compound, space group, case, method, result
Fe5Co6Al, Immm, (001) slab, RPBE, E_ads(H) from RPBE -0.52 eV
CuHg2AlSe4, I-4, -, "the study of doping limits (r²SCAN+rVV10, against HSE06's band edges)", "n-type doping limit below the CBM -0.02 eV; p-type dopability limit above the valence band edge 0.17 eV; max(n-type doping limit below CBM, p-type doping limit above VBM) 0.17 eV"
NaGdO2, I41/amd, (100) slab, r2SCAN, ionisation energy 4.43 eV
Ta4Cu3, P6/mmm, -, r2SCAN, cell volume per atom 15.1 Å3/atom
ScAgIn, P-62m, (30-31) slab, r2SCAN, WF 3.85 eV
Zn2Mn2Nb2O9, P-3c1, -, HSE06, calculated VBM–CBM gap 3.25 eV
Rb4CaBr6, R-3c, -, r2SCAN, enthalpy of formation -2.10 eV per atom
FeAlO4, P21/c, -, HSE06, calculated direct gap E_g^dir 1.07 eV
Be2SnSiAs4, I-4, Ge-on-As substitution, "r²SCAN, against HSE06's band edges", deepest defect level measured from the nearest band edge 0.26 eV; dopant acceptor level above the VBM 0.26 eV
ZrTi2S, Cmcm, -, r2SCAN, crystal density 5.56 g cm⁻³; formation energy ΔE_cp relative to the most competing phases -44 meV per atom; atomisation energy per atom 5.48 eV per atom; density of states at the Fermi level 0.62 per eV per atom
Ca2PF, Pmmn, -, r2SCAN, calculated VBM–CBM gap 1.44 eV
Ti4As3, I-43d, (611) slab, r2SCAN, surface energy 1.35 J/m²
Al2Si2O7, C2/c, -, r2SCAN, STH level depth 2.47 eV; E_ST (hole) 0.947 eV
Mn2Pd3, I4/mmm, (001) slab, RPBE, WF 4.46 eV
Zr4GeN2, Cmcm, (130) slab, r2SCAN, WF 3.52 eV
Y4AlN3, P63/mmc, -, r2SCAN, equilibrium crystal shape (ECS) elongation 1.09; flatness of the Wulff construction 1; Wulff-shape surface energy Σγ_hkl A_hkl/ΣA_hkl 1.48 J/m²; E_f of a 5 nm nanoparticle -1.311 eV per atom; sphericity of the Wulff shape 0.95; A({0001})/A_total from the Wulff construction 5.4 %